Computed values

Crystal, Space group, Case, Functional, Result
ordered GaAs0.5Sb0.5, "P3m1, no. 156", on the lattice of Al2AsSb, WC, bulk modulus 55 GPa
Pb3ZrTi2O9, Pmm2, +2% biaxial strain in the (010) plane, DFT (LDA), volume 13.2 Å³/atom